Within HSE06+SOC, electrons in NaZn(SO4)F (C2/c) is found to have a max. power factor/τ (T = 300 K) of 3.0 ×10¹⁰ W/(m K² s), a max. power factor/τ (T = 600 K) of 8.2 ×10¹⁰ W/(m K² s) and a max. power factor/τ (T = 900 K) of 15 ×10¹⁰ W/(m K² s).